When C$_7$H$_5$Cl$_2$FN$_2$O$_3$ in P-1, No. 2 is calculated with r2SCAN+rVV10, the calculated least direct gap is 3.94 eV. We ran r2SCAN+rVV10 on Cs4ReO5 in I4 and found that its electron mass (in the ab plane) is 4.0 m_e and its electron mass (along c) is 22 m_e. We ran DFT-r2SCAN on the 197Au Mössbauer resonance in ZrPtAuIn in F-43m, No. 216 and found that its quadrupole splitting (Au) is 0.00 mm/s. When Tl$_3$VSe$_2$S$_2$ in Fmm2, No. 42 is calculated with DFT-HSE06, the calculated band gap is 2.0 eV. When KScSnF$_6$ in P3, No. 143 is calculated with r2SCAN shifted to the HSE06 gap, the onset of direct absorption at 1 per μm is 6.01 eV, the calculated onset above band gap is 0.23 eV, the onset of direct absorption at 10 per μm is 6.04 eV, the direct absorption at 589 nm is 0.00 per μm and the efficiency of an ideal solar cell 0.5 μm thick by direct absorption is 0.0 %. When hexagonal Bi$_2$Ge$_2$Te$_5$ in P-3m1, No. 164 is calculated with r2SCAN+rVV10, the volume is 31 Å³ per atom. When YCuTe2 in P3m1 is calculated with r2SCAN+rVV10, the electron density of states mass is 1.6 m_e, the effective density of conduction states at 300 K is 4.9e+19 per cm³, the distance to the next conduction band is 1.68 eV, the hole mass is 0.43 m_e, the hole density of states mass is 0.93 m_e and the effective density of valence states at 300 K is 2.3e+19 per cm³. When BaPdP$_2$ in Amm2, No. 38 is calculated with r2SCAN+rVV10, the permittivity at 633 nm (ε1) is 8.4 and the permittivity at 633 nm (ε2) is 7.1. We ran DFT-r2SCAN on Sr$_2$InGeS$_5$ in Cmc2$_1$, No. 36 and found that its mean Bader basin volume (Sr) is 18.9 Å³, its mean Bader basin volume (In) is 16.3 Å³, its mean Bader basin volume (Ge) is 14.4 Å³ and its mean Bader basin volume (S) is 29.0 Å³. We ran DFT-r2SCAN on Y$_2$Cu$_2$Al in Immm, No. 71 and found that its bulk modulus is 83 GPa. We ran r2SCAN+rVV10 on CsMnPuS$_3$ in Cmcm, No. 63 and found that its effective density of valence states at 300 K is 5.8e+19 per cm³, its distance to the next valence band of its spin is 0.00 eV and its distance to the valence top of the other spin is 0.72 eV. When Sr$_{10}$In$_2$N$_3$ in C2/m, No. 12 is calculated with r2SCAN+rVV10, the states at the Fermi level per eV per atom of its element (Sr 4d) is 0.049, the states at the Fermi level per eV per atom of its element (In 5s) is 0.002, the states at the Fermi level per eV per atom of its element (In 5p) is 0.19 and the states at the Fermi level per eV per atom of its element (N 2p) is 0.008. We ran r2SCAN+U on LaY$_3$Cr$_4$O$_{12}$ in Pm, No. 6 and found that its net magnetic moment is 0.0 μB per atom. When C14H18N4O4S2 in P-1 is calculated with r2SCAN+rVV10, the energy above hull is 343 meV/atom, the cohesive energy is 4.55 eV/atom and the density is 1.46 g/cm³. When ordered Y$_2$Te$_{0.5}$Se$_{2.5}$ in C2/m, No. 12 is calculated with r2SCAN+rVV10, the energy above hull is 97 meV/atom, the cohesive energy is 5.35 eV/atom, the density is 4.88 g/cm³ and the formation energy with spin-orbit coupling is -2.008 eV/atom. We ran r2SCAN+rVV10 on Cu$_2$GaCl$_6$ in P-1, No. 2 and found that its formation energy is -1.0 eV per atom. When Cs$_2$In$_3$Br$_8$ in C2/m, No. 12 is calculated with r2SCAN+rVV10, the nearest neighbours (In–Br) is 2.64 Å and the nearest neighbours (Cs–Br) is 3.48 Å. We ran DFT-r2SCAN on the 99Ru Mössbauer resonance in CaNi$_2$RuGa$_4$ in R-3m, No. 166 and found that its isomer shift against Ru metal (Ru) is -0.51 mm/s, its quadrupole coupling (Ru) is -0.14 mm/s, its field gradient Vzz (Ru) is -1.86 ×10²¹ V/m² and its field gradient's asymmetry (Ru) is 0.00. We ran DFT-r2SCAN on Zr$_2$IrPd in P2$_1$/m, No. 11 and found that its absorption of a small sphere in water (400 to 700 nm) is 13 μm²/μm³ and its absorption of a small sphere in water (700 to 1350 nm) is 5.3 μm²/μm³. We ran r2SCAN+rVV10 on RbAgBrCl in Cmcm and found that its calculated band gap is 2.3 eV. When RbCuBr$_3$ in I4/mmm, No. 139 is calculated with r2SCAN+U+rVV10, the nearest neighbours (Cu–Br) is 2.35 Å and the nearest neighbours (Rb–Br) is 3.63 Å. When FeTaO$_4$ in Cmmm, No. 65 is calculated with r2SCAN+U, the electron mass (along c) is 1.4 m_e, the electron mass (along b) is 9.1 m_e and the electron mass (along a) is 16 m_e. When Ti$_3$V in Fm-3m, No. 225 is calculated with DFT-r2SCAN, the electrons per atom (filled shells, Ti 3d) is 3.0, the band centre from the Fermi level (filled shells, Ti 3d) is -1.06 eV, the electrons per atom (filled shells, V 3d) is 3.9 and the band centre from the Fermi level (filled shells, V 3d) is -1.23 eV. When Mg$_3$Rh$_4$Ge in I4/mmm, No. 139 is calculated with DFT-r2SCAN, the field gradient Vzz (Rh) is 1.34 ×10²¹ V/m², the field gradient's asymmetry (Rh) is 0.77, the field gradient Vzz (Ge) is 0.80 ×10²¹ V/m², the field gradient's asymmetry (Ge) is 0.00, the quadrupole coupling size (Ge) is 3.80 MHz and the highest NQR line (Ge) is 0.633 MHz.